First-principles data

SrTiO3 (#99)
functional: HSE06
computed E_g^dir: 3.698 eV
measured: SrTiO3 (cubic perovskite, Pm-3m): smallest direct gap = 3.75 eV

fluorite-type SnO2 (Fm-3m), on the lattice of ZrO2
functional: MACE-MPA-0 (machine-learned potential)
wavenumber of the lowest-lying optical phonon at the Brillouin zone centre (negative if imaginary): 274.9 cm-1

MgZn2O3 (#8)
functional: PBEsol
density: 4.738 g cm⁻³
mean nearest-neighbour (NN) spacing: 1.971 angstrom
a-axis lattice constant: 16.88 angstrom
length of lattice vector b: 3.259 angstrom
c-axis lattice parameter: 5.175 angstrom
conventional unit cell angle β: 90.00 degrees

W6MoN7 (#8), +1% [010] uniaxial strain, lateral dimensions fixed
functional: PBE
mean nearest-neighbour (NN) spacing: 2.183 angstrom
shortest bond length from N to its first coordination sphere: 2.149 angstrom
maximum first-shell bond length around nitrogen: 2.259 angstrom

KLaNbRuO6 (F-43m)
functional: PBEsol
D(E) averaged from about 0.2 eV below to about 0.2 eV above E_F: 0.394 states/eV per atom
spin polarization around the Fermi energy: -26.21 %
highest spin moment of any atom: 0.458 Bohr magnetons

CuPt-ordered GaAlAs2 (R3m), +3.6% biaxial strain in the (0001) plane
functional: GFN1-xTB (tight binding)
E_strain: 20.69 meV/atom
direction-averaged in-plane stress σ_ip (positive for tension): 3.833 GPa

InGaAl8As10 (#8)
functional: PET-OMat-S (machine-learned potential)
modulus of rigidity (Hill average): 37.80 GPa
VRH Young's modulus: 94.74 GPa
ν_VRH: 0.253
calculated Vickers hardness (empirical relation): 5.708 GPa
aggregate compressional wave velocity V_P: 5.374 km s⁻¹
transverse elastic wave velocity in the polycrystal: 3.090 km s⁻¹

HfSnS4 (P-4m2)
functional: LAK
remark: doubtful: so small a gap may close between the k-points
computed band gap: 0.05 eV